First-principles data

Formula & Method & Remark & Result \\
\hline
rhombohedral InF3(0001) covered by fcc Co(111) & r2SCAN+rVV10 with HSE06 band edges & this method failed a lab check: a barrier's change between two metals on one substrate & n-type barrier height 0.980 eV; p-type barrier height 5.46 eV \\
monoclinic Al2O3(100) covered by bcc Cr(100) & r2SCAN+rVV10 & - & minimum distance across the interface d_min 2.09 Å; interfacial dipole 1.61 eV \\
single-layer GeSe/PdTe2 & r2SCAN+rVV10 & - & unrelaxed work of adhesion 0.387 J/m²; vertical distance between the monolayer and the surface 3.22 Å; WF of the contact 4.79 eV; vacuum level shift on adding the 2D layer -0.153 eV \\
rhombohedral KLuS2(0001) covered by zircon-type ZrSiO4(100) & r2SCAN+rVV10 & - & work of separation 0.239 J/m²; minimum distance across the interface d_min 2.79 Å; interfacial dipole 1.36 eV \\
P63/mmc MoS2(0001) on Cmc21 BaZnF4(010) & r2SCAN+rVV10 & - & work of separation 0.310 J/m²; minimum distance across the interface d_min 2.94 Å; interfacial dipole 0.00530 eV \\
β-(AlxGa1−x)2O3 (x = 0.125)/β-AlInxGa1−xO3 (x = 0.5) on a (001) β-Ga2O3 substrate & a dielectric-dependent hybrid with spin–orbit coupling & - & CBO (β-AlIn0.5Ga0.5O3 − β-Al0.25Ga1.75O3) -0.0250 eV; calculated band gap of β-Al0.25Ga1.75O3 5.23 eV; calculated band gap of β-AlIn0.5Ga0.5O3 5.14 eV \\
HfS3/MoO3 heterobilayer & r2SCAN+rVV10 with HSE06 band edges & unreliable, as it has next to no gap & CBO (HfS3 − MoO3) 1.34 eV \\
B1 MgO(100) covered by hexagonal YGa2(11-20), coincidence cell 2 & r2SCAN+rVV10 & - & minimum distance across the interface d_min 2.30 Å; interfacial dipole 1.43 eV \\